EuIr2C2 in Fddd by PBE+U => enthalpy of formation 0.2 eV/atom
SiC in P3m1 by LDA => density of states N(E) averaged over approximately EF ± 0.2 eV 0.307 states/eV per atom
WMo3Si8 in C2/m by r2SCAN => shortest center-to-vertex distance in the Si coordination polyhedron 2.574 Å, first-shell Si bond distance (max.) 2.632 Å
TiV2MoN4 in P-3m1, P-3m1 configuration, 18% heteroatomic pairs by PBEsol => density of states N(E) averaged over approximately EF ± 0.4 eV 0.335 states/eV per atom, E_rel (reference: P3m1 ordering, 9% unlike pairs) -17.46 meV atom⁻¹
RuCoSi4 in P4/mmm by PET-OMat-S (machine-learned potential) => c44 72.79 GPa
Li2CdSn in Fm-3m by PBE => density of states N(E) averaged over approximately EF ± 0.2 eV 0.332 states/eV per atom, average vF 9.535 10⁵ m/s
Ga2AlSbAs2 in P3m1 by HSE06 => calculated energy band gap 0.7 eV
LiI in Fm-3m, -1% biaxial strain in the (001) plane by HSE06@PBE => calculated energy band gap 5.2 eV; vs measured: unstrained LiI (Fm-3m): band gap 5.9 eV
PbSi3C2Ge2 in Pm, uniaxial [001] strain of +2% by PBE => cell volume per atom 18 Å3/atom
PbSiGe2 in P3m1, -1.6% uniaxial strain along [1-100] by PBEsol => cell volume per atom 26 Å3/atom
TaTiN2 in P-6 by PW91 => cell volume per atom 11 Å3/atom
Al5InAs6 in P31m by HSE06@PBE => calculated minimum vertical band gap 2.246 eV
Ti2GeO6 in C222 by GLLB-SC => calculated energy band gap 6.3 eV
Co3Pd in R-3m by PBEsol => enthalpy of formation 0.1 eV/atom
ZnTe, under biaxial strain of -3% in the (110) plane by PW91 => calculated minimum vertical band gap 1.040 eV; vs measured: unstrained ZnTe (F-43m): band gap 2.3 eV (bulk)
RuSi2 in Fm-3m by optB88-vdW => cell volume per atom 16 Å3/atom